Simulation summary

an isolated pair of neutral Co and Os atoms, lowest electronic state found, the interaction energy over the bare nuclei's repulsion / scalar-relativistic r2SCAN (remark: not checked against measurements; r2SCAN's free Co atom has a configuration that isn't the lowest in CCSD(T); lacks spin-orbit coupling, which matters here) / screening function at an interatomic distance of 1.6 Å: 0.000149 / screening function at an interatomic distance of 1.8 Å: -9.62e-05 / screening function at an interatomic distance of 2 Å: -0.000189
zinc blende indium monophosphide [F-43m], Sb_P, neutral, defect concentration 1 × 10²⁰ cm⁻³ / HSE06 (partly with r2SCAN force constants) + T-matrix and Boltzmann transport (remark: the same calculation in r2SCAN missed its lab check) / mean phonon-defect scattering rate at 0.5 THz (mass perturbation only): 0.030 ns⁻¹ / mean phonon-defect scattering rate at 1 THz (mass perturbation only): 0.73 ns⁻¹ / mean phonon-defect scattering rate at 1.5 THz (mass perturbation only): 10 ns⁻¹ / mean phonon-defect scattering rate at 2 THz (mass perturbation only): 20 ns⁻¹ / mean phonon-defect scattering rate at 3 THz (mass perturbation only): 7.8 ns⁻¹
In2O3 in the amorphous phase, In atom (bonded to 5 O; 3.96 Å from the defect) (the higher in coupling of 2 such) at an O vacancy (charge 0; the missing O was bonded to 3 In; nearest metals In at 1.9 Å, In at 2.4 Å, In at 3.1 Å, In at 3.7 Å and In at 3.8 Å) / HSE06 on r2SCAN geometries (remark: such values missed their lab check, which had only other elements; a learned potential made the glass; the structure isn't a minimum in HSE06; it may ionize in a larger cell; includes a lasting rearrangement of the glass) / QCC C_Q for In-115: 302 MHz
gas-phase ion-pair formation e⁻ + Ge(OH)(dmap) → Ge(OH)⁻ + dmap⁺ (rearranged) + e⁻, dmap: 1-dimethylamino-2-propoxo / PBE0-D3(BJ)//ωB97X-D3(BJ) (remark: not checked against measurements) / thermochemical threshold at 0 K: 8.54 eV
the gas-phase oxidative addition Ni(CO)3 + CH4 → NiH(CH3)(CO)3 / transition-state theory with Eckart tunneling on ωB97M-V//ωB97X-D3(BJ) (remark: this method missed its lab check on rates; a far lower saddle may exist; may be far slower at low pressure) / log10 k_HPL at 100 °C (k in cm³/molecule/s): -44.6 / log10 k_HPL at 200 °C (k in cm³/molecule/s): -37.9 / log10 k_HPL at 300 °C (k in cm³/molecule/s): -33.4 / log10 k_HPL at 400 °C (k in cm³/molecule/s): -30.2
scandium-doped wurtzite GaN (33.3% of cation sites), zero stress, single Ga32Sc16N48 SQS, monodomain state / r2SCAN (remark: not checked against measurements) / elastic modulus C11: 285 GPa / elastic modulus C12: 138 GPa / elastic modulus C13: 121 GPa / elastic modulus C33: 236 GPa / elastic modulus C44: 78 GPa
amorphous Al2O3 surface with an OH density of 7.2 nm⁻², reaction O-H* + EtI → O-C2H5* + HI (EtI = iodoethane), 1.11 nm² surface unit cell, gas-phase pressure of 10 Pa / transition-state theory on rev-vdW-DF2//r2SCAN+rVV10 (remark: this method missed its lab check on sticking probabilities; one patch of a glass that a learned potential made; other bonds change too; the slab has a lower form) / Arrhenius parameter Ea for the rate constant from the adsorbed state at 250 °C: 0.72 eV / log10 of the rate constant from the adsorbed state in s⁻¹ at 250 °C: 5.0 / log10 of the backward rate constant (s⁻¹) at 250 °C: 12.1 / log10 of the reactive uptake coefficient at 250 °C: -6.7
bare Ru(0001), Si atom (in C3H9Si; bonded to 3 C, and to 3 Ru of the surface) of reacted SiHMe3 (split into C3H9Si (on Ru) and H (on Ru)), coverage 0.99 per nm² / RPBE ΔSCF on r2SCAN+rVV10 geometries (remark: its lab check passed, but had no case like this; other products may be lower) / Si 2p3/2 core-level binding energy relative to EF (calibrated against one experimental peak): 99.67 eV
splitting of surface-bound PO into adsorbed oxygen and phosphorus atoms on Al/Sc-terminated Al3Sc(111) / RPBE//rev-vdW-DF2 (remark: the saddle has no imaginary mode on a rigid slab) / activation energy (Ea) relative to the adsorbed reactant state: 0.33 eV
Zn(C2H5)2* → Zn(C2H5)* + C2H5* on Mo(110) precovered with 14.3 Zn atoms/nm², surface cell area 1.12 nm² / harmonic transition-state theory on optB88-vdW//rev-vdW-DF2 (remark: the same calculation in rev-vdW-DF2 missed its lab check on clean surfaces' barriers; may be too fast, as any rise to the separated fragments isn't counted) / log10 of the forward rate constant in s⁻¹ at 200 °C: 10.8 / log10 of the forward rate constant in s⁻¹ at 300 °C: 11.0 / log10 of the forward rate constant in s⁻¹ at 400 °C: 11.1 / log10 of the reaction probability per gas-surface collision at 300 °C: -0.1
L12 Au3Li, r2SCAN-optimized geometry / r2SCAN + spin-orbit coupling / areal ballistic conductance for transport normal to the (001) plane: 0.516 ×10¹⁵ S/m² / areal ballistic conductance for transport normal to the (110) plane: 0.554 ×10¹⁵ S/m² / areal ballistic conductance for transport normal to the (111) plane: 0.560 ×10¹⁵ S/m²
low-density amorphous InGaZnO4 (5.53 g/cm³), O atom (bonded to 2 In and 1 Ga; 3.34 Å from the defect) at interstitial H (charge -1; as a hydroxyl; nearest metals Zn at 2.3 Å, In at 2.6 Å, Zn at 2.9 Å, In at 2.9 Å and Ga at 2.9 Å) / LAK on r2SCAN geometries (remark: such values missed their lab check; a learned potential made the glass; metals trap two of the electrons, and in HSE06 such forms are almost never as stable as charge +1) / nuclear quadrupole coupling constant C_Q of ¹⁷O: 4.58 MHz
Cl-terminated Ge(001)-(2×1), reaction Si (second layer) + Ge (top layer) → Si (top layer) + Ge (second layer) (direct exchange between the top two layers; the two bonded atoms swap places directly, with no adatom or vacancy to help), 2.56 nm² surface cell / HSE06-D3(BJ)//r2SCAN+rVV10 (remark: not checked against measurements) / ΔrE: -0.36 eV
aminated m-HfO2(001) surface with 3.8 bridging NH2 and 3.8 bridging OH groups per nm², following uptake of 0.9 HF molecules per nm², 1.05 nm² surface cell / HSE06//r2SCAN+rVV10 (remark: a rebuilt layer, which a real surface needn't reach; the starting surface has a lower form) / valence band maximum of the slab relative to vacuum: -5.53 eV / LUMO level of the slab relative to vacuum: -0.66 eV
monoclinic gallium sesquioxide, Mo_Ga, lowest-energy structure taken separately for each charge / HSE06 (remark: not checked against measurements) / lowest of the three principal elastic dipole components, charge +3, Fermi level pinned to the VBM (positive = lattice dilation): 6.1 eV / elastic dipole P_mid (intermediate eigenvalue, positive for outward expansion of the crystal), charge +3, EF = VBM: 10.9 eV / largest elastic dipole eigenvalue at charge +3, Fermi energy at the valence-band maximum (positive if the lattice expands): 12.0 eV
the reaction IrO(Cp)* → IrO* + (Cp)* on Ir(111) / harmonic transition-state theory on optB88-vdW//rev-vdW-DF2 (remark: the same calculation in rev-vdW-DF2 missed its lab check on barriers) / log10 of the forward rate constant in s⁻¹ at 200 °C: 7.4 / log10 of the forward rate constant in s⁻¹ at 300 °C: 8.4 / log10 of the forward rate constant in s⁻¹ at 400 °C: 9.1 / log10 of the reverse reaction rate per site in s⁻¹ at unit coverages and 300 °C: 3.1
W on S's site beside a vacancy of S across the layer in free-standing monolayer 2H-WS2 / r2SCAN+rVV10 (remark: not checked against measurements) / neutral defect formation energy referenced to bcc W and α-S: 9.79 eV / formation energy of the neutral defect under W-rich conditions: 7.24 eV / formation energy of the neutral defect under S-rich conditions: 12.33 eV
cubic boron monoarsenide, V_B, charge -3, atom: B with 4 As at 2.05 to 2.08 Å, 3.4 Å from the defect / r2SCAN ΔSCF (remark: such values missed their lab check, which had only other elements) / B 1s core-level shift relative to the perfect crystal: -1.31 eV / initial-state B 1s binding-energy shift with respect to the pristine crystal: -1.29 eV / screening contribution to the B 1s binding-energy shift with respect to the pristine crystal: -0.02 eV
reaction of [Cu(H2O)6]²⁺ with C7H4O3²⁻ in water to give [Cu(C7H4O3)(H2O)4] and 2 H2O, ligand, in any protonation state: salicylate / r2SCAN-D4/SMD//B3LYP-D4 with 12 explicit outer waters (remark: the same calculation in ωB97M-V/SMD missed its lab check; the method's mean absolute error on like measurements is 1.9 log units) / log₁₀ K_bind (25 °C): 15.2
one Au adatom on freestanding perfect h-BN monolayer with the in-plane lattice expanded by 2% biaxially, at the saddle point for penetration through the sheet / r2SCAN+rVV10 / out-of-plane distance from the center plane of the sheet: 0.02 Å / net Bader charge of Au: 0.09 e / Hirshfeld spin moment of Au: 0.24 μ_B / N↑ − N↓: 1 μ_B / d_min(Au–N): 2.00 Å / d_min(Au–B): 2.02 Å
BH3 on Si(100)(2×1) with a single OH and a single H on each dimer, the OH groups aligned on one side of the row, molecular adsorption, coverage 0.85 nm⁻² / rev-vdW-DF2//r2SCAN+rVV10 (remark: not checked against measurements) / E_ads (vs. ½ B2H6): -0.11 eV
transformation of CH3C(O)OOH plus SiHF(SiH3)2 into CH3COOH plus SiF(OH)(SiH3)2 under aqueous conditions, purely implicit solvation in pure water, undissociated molecules at 1 M / ωB97M-V/SMD//B3LYP-D4 (remark: checked against only a few measurements) / Gibbs free energy of reaction at 25 °C: -436.0 kJ/mol / electronic reaction energy: -445.2 kJ/mol
W [Im-3m], Li migration by the vacancy mechanism, on W's site, paired with a vacancy of W / optB86b-vdW on r2SCAN geometries (remark: not checked against measurements) / barrier to long-range 3D migration: 1.71 eV / maximum saddle-point energy of the dopant-moving jumps, with the lowest dopant–vacancy pair as zero: 0.51 eV / solute–vacancy binding energy (positive = attractive): -0.05 eV
gas-phase dissociation Ga(OEt)2⁺ → Ga(OEt) + OEt⁺ (rearranged) / ωB97M-V//ωB97X-D3(BJ) (remark: not checked against measurements) / ΔE_diss(0 K): 0.70 eV
the gas-phase dissociation GaMe3(NHMe2)⁺ → GaMe2(NHMe2) + CH3⁺ / ωB97M-V//ωB97X-D3(BJ) (remark: not checked against measurements) / ΔE_diss(0 K): 5.43 eV
a-InGaZnO (In:Ga:Zn = 10:1:1), O atom (bonded to 3 In and 1 Zn; 3.43 Å from the defect) at interstitial H (charge -1; as H on metal; nearest metals In at 1.9 Å, In at 1.9 Å, In at 2.4 Å, Zn at 2.7 Å and In at 3.0 Å) / r2SCAN (remark: such values missed their lab check; a learned potential made the glass; usually not the lowest form at this charge) / nuclear quadrupole coupling constant C_Q of ¹⁷O: 1.28 MHz / EFG tensor asymmetry: 0.28
first transition state in the aqueous cleavage of the Si-N bond of SiH(NH2)2-NHSiH3 (a cluster model of hydrogen-rich nitride or polysilazane) by water, 3 further explicit waters, in pure water, associative path; at this point: Si-O forms / B3LYP-D4/C-PCM / r(Si–N_leaving): 1.707 Å / unsigned wavenumber of the imaginary mode: 94 cm-1 / silicon–oxygen separation along the forming bond: 2.774 Å / bond angle between the attacking and departing groups: 75 degrees
an O vacancy in amorphous In-Ga-Zn oxide (In:Ga:Zn = 1:3:2), mean over samples, Fermi level at the conduction band minimum, against ½O2 / r2SCAN (remark: a learned potential made the glass; not checked against measurements) / combined formation (lowest) and long-range migration energy, E_f + Eb, in the +2 charge state: 4.09 eV
wurtzite AlN [P63mc], Ca on Al's site, charge -1, no free-carrier scattering, 1e20 defects/cm³, 300 K, relaxation-time approximation / HSE06 (partly with r2SCAN force constants) + T-matrix and Boltzmann transport (remark: the same calculation in r2SCAN missed its lab check on dopants that give free carriers; the defect's scattering is probably a little low) / phonon frequency at 50% thermal conductivity accumulation: 3.3 THz / phonon mean free path (MFP) at which cumulative κ reaches 50% of the total: 340 nm
an isolated pair of neutral Tc and Te atoms, lowest electronic state found, the interaction energy over the bare nuclei's repulsion / scalar-relativistic r2SCAN (remark: not checked against measurements; r2SCAN's free Tc atom has a configuration that isn't the lowest in CCSD(T)) / screening function at an interatomic distance of 1.8 Å: 0.000335 / screening function at an interatomic distance of 2 Å: -1.6e-05 / screening function at an interatomic distance of 2.2 Å: -0.000190
alpha-trisilicon tetranitride, Zr_Si, substitutional on Wyckoff letter c (multiplicity 6), nitrogen coordination number 4, mean neighbour distance 1.74 Å / r2SCAN with HSE06 band edges (remark: a further charge may be stable) / most positive thermodynamically stable charge state: 0.00 e
gas-phase ion-pair formation e⁻ + SiCl2(NEtMe) → SiCl(NEtMe)⁺ + Cl⁻ + e⁻ / ωB97M-V//ωB97X-D3(BJ) (remark: not checked against measurements) / thermochemical threshold at 0 K: 7.48 eV